Calculated properties

PBEsol on HSE06 geometries predicts that nickel substituting for boron in BN (F4̄3m) (charge +1, spin 1, about Cs symmetry, nucleus: N with 3 B at 1.53 to 1.55 Å and 1 Ni at 1.77 Å, 1.77 Å from the atom with the most spin) has a ¹⁴N isotropic hyperfine coupling constant of 5.55 MHz, a ¹⁴N anisotropic hyperfine constant b (A∥ = a + 2b) of 6.92 MHz, a C_Q(¹⁴N) of 0.31 MHz and an integrated spin magnetization in the atom's Voronoi volume of 0.257 electrons.
HSE06 gives a zinc–zirconium defect pair (Zn_{Al}–Zr_{Al}) in wurtzite AlN (charge +1, spin 1/2, about Cs symmetry, nucleus: N with 4 Al at 1.89 Å, 2.92 Å from the atom with the most spin, mean of 2 alike) a ¹⁴N isotropic hyperfine coupling constant of 2.63 MHz, a ¹⁴N anisotropic hyperfine constant b (A∥ = a + 2b) of 2.60 MHz, a C_Q(¹⁴N) of 0.29 MHz, a η_Q of 0.22, an integrated spin magnetization in the atom's Voronoi volume of 0.046 electrons and an integrated s spin density inside the atomic PAW sphere of 0.002 electrons.
DD-PBE0 on HSE06 geometries predicts that an iron–oxygen defect pair (Fe_{Ga}–O_{N}) in hexagonal GaN (charge +1, spin 5/2, about Cs symmetry, nucleus: N with 1 Fe at 1.94 Å and 3 Ga at 1.95 to 1.96 Å, 1.94 Å from the atom with the most spin, mean of 2 alike) has a ¹⁴N isotropic hyperfine coupling constant of 4.49 MHz, a ¹⁴N anisotropic hyperfine constant b (A∥ = a + 2b) of 1.06 MHz, a C_Q(¹⁴N) of -0.63 MHz and an integrated spin magnetization in the atom's Voronoi volume of 0.196 electrons.